{"compound": "Ag8 In1", "space_group": "I4/mmm", "method": "SevenNet-0 (machine-learned potential)", "elastic tensor component C44 [GPa]": 17.23, "Poisson's ratio (Voigt–Reuss–Hill average)": 0.424, "polycrystalline longitudinal sound velocity [km/s]": 3.292, "isotropic aggregate VS [km/s]": 1.197, "θD from the mean sound velocity [K]": 153.1}
{"compound": "indium monoxide (InO)", "space_group": "I4/mmm", "method": "r²SCAN", "elastic tensor component C44 [GPa]": 23.60, "Poisson's ratio (Voigt–Reuss–Hill average)": 0.373}
{"compound": "C1 Sn1 Ti3", "space_group": "P4/mbm", "method": "PET-MAD-S 1.6 (machine-learned potential)", "remark": "doubtful", "elastic tensor component C44 [GPa]": 48.45, "Poisson's ratio (Voigt–Reuss–Hill average)": 0.326, "polycrystalline longitudinal sound velocity [km/s]": 5.971, "isotropic aggregate VS [km/s]": 3.031, "θD from the mean sound velocity [K]": 409.4}
{"compound": "Co1 Fe1 Ni3", "space_group": "R3m", "method": "MEAM (force field)", "elastic tensor component C44 [GPa]": 67.49, "Poisson's ratio (Voigt–Reuss–Hill average)": 0.318, "polycrystalline longitudinal sound velocity [km/s]": 5.944, "isotropic aggregate VS [km/s]": 3.068, "θD from the mean sound velocity [K]": 457.5}
{"compound": "ordered In0.8Al0.2As", "space_group": "I-4", "method": "MACE-MPA-0+D3(BJ) (machine-learned potential)", "elastic tensor component C44 [GPa]": 35.30, "Poisson's ratio (Voigt–Reuss–Hill average)": 0.336, "calculated Vickers hardness (empirical relation) [GPa]": 3.461, "polycrystalline longitudinal sound velocity [km/s]": 4.215, "isotropic aggregate VS [km/s]": 2.095, "θD from the mean sound velocity [K]": 232.2}
{"compound": "Ag1 Al4 Cu1", "space_group": "P3m1", "method": "SevenNet-l3i5 (machine-learned potential)", "elastic tensor component C44 [GPa]": 25.71, "Poisson's ratio (Voigt–Reuss–Hill average)": 0.372, "polycrystalline longitudinal sound velocity [km/s]": 4.987, "isotropic aggregate VS [km/s]": 2.255, "θD from the mean sound velocity [K]": 302.3}
{"compound": "B8 V3 W1", "space_group": "P6/mmm", "method": "MACE-MPA-0 (machine-learned potential)", "elastic tensor component C44 [GPa]": 237.8, "frequency of the highest optical mode at Γ in the computed cell [cm⁻¹]": 928.0, "mixing energy relative to VB2 and WB2 in the P6/mmm structure [meV/atom]": -20.23, "Poisson's ratio (Voigt–Reuss–Hill average)": 0.207, "polycrystalline longitudinal sound velocity [km/s]": 9.366, "isotropic aggregate VS [km/s]": 5.692}
{"compound": "Au2 Mg1 Sc3", "space_group": "P4/mmm", "method": "PET-OMat-S (machine-learned potential)", "elastic tensor component C44 [GPa]": 43.85, "Poisson's ratio (Voigt–Reuss–Hill average)": 0.330, "polycrystalline longitudinal sound velocity [km/s]": 3.745, "isotropic aggregate VS [km/s]": 1.886, "θD from the mean sound velocity [K]": 229.4}